First-principles data

elementary step CHCCHCHC(ad) → CHCHC(ad) + CHC(ad) on ε-TaN(10-11) terminated by N atoms
functional: harmonic transition-state theory on r²SCAN+rVV10//rev-vdW-DF2
remark: the same calculation in rev-vdW-DF2 missed its lab check on barriers; the barrier may be far too high, as the path may not begin at the reactant's lowest pose
log10(k_1/s⁻¹), forward step, T = 200 °C: -0.8
log10(k_1/s⁻¹), forward step, T = 300 °C: 1.6
log10(k_1/s⁻¹), forward step, T = 400 °C: 3.3
log10 k_b (s⁻¹ per site, unit coverages) at 300 °C: -1.3

Mo(NH3)F* → Mo(NH2)F* + H* on the Mo/N-terminated β-Mo2N(001) surface
functional: RPBE//rev-vdW-DF2
remark: this method puts whole depositions too far uphill
energy change of the surface reaction, each species adsorbed on its own: -0.90 eV

amorphous phase of In-Ga-Zn-O with 4:2:3 cation stoichiometry, In atom (bonded to 6 O at 2.08 to 2.26 Å), quenched structure 4, no defects
functional: DFT (r2SCAN)
remark: such values missed their lab check, which had only other elements; a learned potential made the glass
C_Q(¹¹⁵In): -155 MHz
EFG asymmetry parameter η: 0.60

rutile SnO2 (P42/mnm), Mo-on-Sn substitution
functional: DFT (r2SCAN)
d_min(Mo–O), q = +1: 1.96 Å
displacement of Mo from the lattice site in charge state +1: 0.00 Å

bare Ir(111), surface Ir atom (bonded to 9 Ir, and to Ta of the adsorbate; 0.1 Å above the adsorbate-free surface's top heavy atom) beside intact adsorbed Ta(NMe2)5, coverage 0.98 per nm²
functional: r²SCAN ΔSCF on r²SCAN+rVV10 geometries
remark: its lab check passed, but had no case like this; partly dissociated, with a bond stretched by over 18%
BE(Ir 4f7/2) relative to the Fermi edge with single-line experimental calibration: 60.32 eV
Ir 4f7/2 relative binding energy (substrate line set to zero): -0.49 eV
Ir 4f7/2 initial-state shift vs. the substrate line: -0.60 eV
core-hole screening contribution to the Ir 4f7/2 BE shift relative to the substrate signal: 0.11 eV

gas-phase reaction RhCp(C2H4)2 → RhCp(C2H4) + C2H4
functional: PBE0-D3(BJ)
remark: not checked against measurements
ΔH_diss(298 K) of the bond: 171.8 kJ/mol
ΔS of reaction at T = 298 K and p = 1 bar: 159 J/(mol K)

AlEt3 adsorbed on Si0.5Ge0.5(100), with OH on each dimer's Si and H on its Ge, on alternate sides of the row, coverage 0.82 per nm², reacted: split into AlC4H11O (with OH from the surface, unbound) and C2H5 (on Si), 1 Al-C bond opened
functional: r²SCAN+rVV10
remark: not checked against measurements; one random arrangement of the alloy; counts from the monomer, though the vapour can be largely dimers; other products may be lower
E_ads for reactive adsorption from the gas phase (negative if exothermic): -1.69 eV

an O vacancy near the interface of amorphous HfO2 on amorphous InGaZn4O7, 4.0 Å into the amorphous InGaZn4O7 from interface 1, at a site bonded to 1 In + 3 Zn
functional: hybrid DFT (HSE06)
remark: one site in one model; one charge is only metastable; the glass itself may hold the carrier; a nearby site is lower; a lower state of another sort isn't counted; not converged with the cell's size; a lower structure may be missing; this method missed its lab check; includes rebonding
vertical charge transition level above the VBM of amorphous InGaZn4O7 (charge +1 → +2): 1.21 eV
E_rel (q: +1 → +2, after the vertical transition): 1.62 eV
configuration-coordinate difference ΔQ between the +2 and +1 charge states: 26.8 amu^½ Å